First-principles data

formula & space group & system & theory & remark & result \\
\hline
Ga$_3$B$_4$P$_7$ & I$\bar{4}$m2 & - & MACE-MPA-0 (machine-learned potential) & - & lowest optical phonon at the zone centre (negative if imaginary) 71.49 cm⁻¹ \\
Cu$_4$Hg$_2$SiGeS$_8$ & Pm & -0.5% uniaxial strain parallel to [100] & PBEsol & - & lowest optical phonon at the zone centre (negative if imaginary) 32.50 cm⁻¹ \\
Zn$_4$SnSiO$_8$ & I$\bar{4}$ & - & rigid-ion Morse (force field) & - & volume 12.4 Å³/atom \\
PbGeSi$_3$ & R3m & - & PET-OMat-S (machine-learned potential) & - & formation energy 0.26 eV/atom \\
Na$_2$AuH$_5$ & I4mm & - & PBEsol & - & hole mass (harmonic mean over directions) 0.568 m_e; shear modulus (Hill average) 12.66 GPa; Young's modulus (Hill average) 31.54 GPa; elastic constant C11 36.94 GPa; elastic constant C12 12.17 GPa \\
In3AlP3Bi & R3m & - & PBEsol & - & elastic constant C44 24.20 GPa; Poisson's ratio (Hill average) 0.301; longitudinal speed of sound in a polycrystal 4.262 km/s; transverse speed of sound in a polycrystal 2.275 km/s; elastic Debye temperature 253.2 K \\
HfAl$_2$Mn$_3$ & P4/mmm & - & rev-vdW-DF2+SOC & - & density of states within about 0.2 eV of the Fermi level 1.140 states/eV per atom; largest orbital moment on one atom, in size 0.055 μB \\
W3Ta & R-3m & - & vdW-DF & - & density of states within about 0.4 eV of the Fermi level 0.406 states/eV per atom \\
NiPd2O4 & Cmmm & - & optB86b-vdW+SOC & - & density of states within about 0.4 eV of the Fermi level 0.629 states/eV per atom \\
La$_2$CoNiO$_6$ & R$\bar{3}$ & - & HSE06 & - & lowest optical phonon at the zone centre (negative if imaginary) 70.22 cm⁻¹ \\
ZrPdAl$_2$ & Cmcm & - & PBEsol & without LO-TO splitting & highest zone-center phonon frequency 394 cm-1 \\
BaBi2S6 & P-31m & - & r2SCAN+D3(BJ) & - & mean electron effective mass 0.68 m_e \\